Calculations on HfZr2N3 [P-3m1] (-0.5% uniaxial strain along [11-20]) with PET-OMat-S (machine-learned potential) yield a volume of 12.0 Å³ per atom.
Calculations on hexagonal CuIn₂SnO₆ [#187] (20 GPa) with DFT-HSE06 yield a largest spin moment on one atom of 0.775 μB.